With r²SCAN+rVV10 on rescaled r²SCAN geometries, we obtain for Ar at a vacancy trap on the Ti sublattice of Ti5Si3 (P63/mcm) (energetically preferred Ti site, 5 Ti and 3 Si in the coordination shell of Ar) (remark: not checked against measurements; includes the vacancy's move to another kind of site) a vacancy trapping energy of interstitial argon neglecting zero-point energy (positive when trapping is favorable) of 0.85 eV and an energy released when the vacancy captures an interstitial Ar atom (positive if exothermic, with r²SCAN zero-point correction) of 0.85 eV.
Calculations on the Y-vacancy pair (Y_Hf–v_O) in hafnon (HfSiO4) (most stable configuration of each charge state) with DD-r²SCAN (remark: not checked against measurements) yield a (+/-) defect level above the top of the valence band of 4.40 eV, a pressure coefficient of the energy separation from the VBM up to the (+1/-1) level of -10 meV/GPa and a ∂(E_CBM − ε(+1/-1))/∂P of 34 meV/GPa.
Calculations on substitutional Mg in cubic diamond (C) (in the q = -2 charge state) with HSE06 (partly with r²SCAN force constants) + T-matrix (remark: not checked against measurements; from a small supercell, whose images affect the defect strongly) yield a frequency of the lowest phonon-scattering resonance, sharp or broad, determined from scattering phase shifts of 9.6 THz.
With ωB97X-D3(BJ), we obtain for the transition state for conversion of GeH2F2 and HF into GeHF3 and H2 by homogeneous vapor-phase protonolysis (singlet PES) a breaking germanium–hydrogen bond distance of 1.78 Å, a Mayer bond order of the breaking Ge–H bond of 0.46, a breaking hydrogen–fluorine bond distance of 1.24 Å, a Mayer bond order of the breaking H–F bond of 0.33, an incipient Ge–F bond distance of 1.98 Å and a BO_Mayer(Ge–F) of the forming bond of 0.51.
Calculations on polar o-Hf0.75Zr0.25O2 with 6.25% of the cations replaced by Mg and 3.12% of the O sites left vacant as compensation (no applied stress, random alloy modelled by one Hf23Zr7Mg2O62 SQS, single-domain, axis convention: 1 the longest axis, 3 parallel to P on the fluorite-referenced branch) with r²SCAN+rVV10 (remark: not checked against measurements) yield a piezoelectric charge coefficient (d33) of -1.2 pm/V, a piezoelectric charge coefficient (d31) of -0.9 pm/V, a piezoelectric charge coefficient (d32) of -2.1 pm/V, a piezoelectric charge coefficient (d15) of 0.0 pm/V, a piezoelectric charge coefficient (d24) of 8.3 pm/V and an effective piezoelectric coefficient d33,f of a clamped film along c of -2.11 pm/V.
Calculations on the band of the antisymmetric N-H stretch of weakly hydrogen-bonded NH2 bonded to Hf and Si (one mode per cell) at the reacting site before the step N-Hf(NH2)(NEtMe)2* + NH3 → N-Hf(NH2)2(NEtMe)* + HNEtMe (earlier: Hf(NEtMe)4 binds at N-H and loses NEtMe as HNEtMe, then NH3 replaces the grafted group's NEtMe with NH2, releasing HNEtMe) on β-Si3N4(0001) covered with NH2 (6.0 nm⁻²) and NH (6.0 nm⁻²) (1.5 nm² supercell) with r²SCAN+rVV10 yield a mean bond distance of the stretching bonds of 1.016 Å, a longitudinal interatomic force constant (Cartesian IFC) of the bond of 40.3 eV/Å² and a length of the H···N hydrogen bond of 2.58 Å.
With PBEsol ΔSCF on r²SCAN+rVV10 geometries, we obtain for a surface O atom (bonded to 2 Hf, and to C of the adsorbate; 2.3 Å below the adsorbate-free surface's top heavy atom) beside intact adsorbed CF2 on amorphous HfO2 with a surface OH density of 6.7 nm⁻² (surface coverage 0.84 nm⁻²) (remark: its lab check passed, but had no case like this; one small patch, and a learned potential made the glass; partly dissociated, with a bond stretched by over 18%; at best metastable, as a reacted form is lower; a bond of the surface opens) an E_B(O 1s) (adsorbate-free surface E_vac = 0, calibrated to one experimental line) of 536.20 eV and an O 1s relative binding energy (substrate line set to zero) of 1.69 eV.
Calculations on B at an interstitial site in YAl3N4 (Cm) (ordered alloy) with DD-RSH-CAM (remark: a lower state may be missing; a charge may not be stable; this method missed its lab check) yield a (2+/+) defect level above the top of the valence band of 3.04 eV and a (2+/+) defect level below the bottom of the conduction band of 1.22 eV.
With DD-PBE0 on HSE06 geometries, we obtain for the Zn-Zr pair (Zn_Al–Zr_Al) in α-Al2O3 (charge -1, spin 1/2, about C1 symmetry, nucleus: O with 3 Al at 1.82 to 1.94 Å and 1 Zr at 2.09 Å, 2.09 Å from the atom with the most spin) a ¹⁷O isotropic hyperfine coupling constant of 1.21 MHz, a ¹⁷O anisotropic HFCC A_aniso (A∥ = A_iso + 2A_aniso) of -5.06 MHz, an e²qQ/h for ¹⁷O of -2.71 MHz and a spin density integrated over the atom's Voronoi cell of 0.061 electrons.
With G0W0 from r²SCAN + r²SCAN relaxation energies, we obtain for Au on Ti's site in cubic SrTiO3 (Pm-3m) (remark: spin-orbit coupling matters here, and is left out; less sure for a partly filled d or f shell; a charge may not be stable; the host's gap is unsure; not converged with the cell's size; not checked against measurements) a (0/-) defect level above the top of the valence band of 1.73 eV.
Calculations on a Zn atom (neighbours O at 1.85, 1.92 and 1.94 Å; nearest metal Ga at 2.90 Å; 2.46 Å from the defect) at an O vacancy (charge +2; the missing O was bonded to 3 In and 1 Zn; nearest metals In at 2.3 Å, In at 2.3 Å, Zn at 2.5 Å, In at 2.5 Å and Ga at 3.4 Å) in amorphous multicomponent oxide with In, Ga and Zn cations in a mole ratio of 3:2:1 with HSE06 on r²SCAN geometries (remark: such values missed their lab check; a learned potential made the glass; includes a lasting rearrangement of the glass) yield an electric quadrupole interaction constant C_Q(⁶⁷Zn) of 48.4 MHz and an asymmetry η_Q of the quadrupole coupling tensor of 0.39.
Calculations on the dissociation of adsorbed AlH(CH3)2 into adsorbed AlH(CH3) and CH3 on Al-terminated RuAl(100) with 5.6 preadsorbed Cl atoms per nm² (1.07 nm² surface supercell) with rev-vdW-DF2 (remark: this method missed its lab check on clean surfaces' barriers; the barrier may be too high, as the path starts above the reactants' lowest state; the search may have missed a lower arrangement of the layer; no saddle was found on the path) yield a barrier along the proposed path, relative to the adsorbed reactant of 0.81 eV, a ΔE from the separately adsorbed products to the top of the proposed path of 0.71 eV, a barrier along the proposed path, relative to the gas-phase reactant of -1.52 eV and a shift in the gas-referenced energy maximum of the proposed path relative to the clean surface of -0.20 eV.